Calculated properties

Formula  Symmetry  System  Theory  CBM effective mass [m_e]
monoclinic Na2ZnSiO4  Pc  -1.2% biaxial strain in the (001) plane  r2SCAN  0.43